Calculated properties

1. O vacancy in the vicinity of the a-SiO2/a-Y2O3 interface, interface 1, depth 1.3 Å into a-SiO2, CN(Si) = 2, CN(Y) = 1: HSE06 hybrid DFT (remark: one site in one model; a metastable level; includes a wider rearrangement of the stack; not converged with the cell's size; this method missed its lab check; includes rebonding) vertical level above valence band of amorphous Y2O3 (charge +1 to 0) 4.53 eV, relaxation energy after the vertical transition (charge +1 to 0) 2.74 eV, mass-weighted displacement ΔQ between the charge states (+1/0) 18.3 amu^½ Å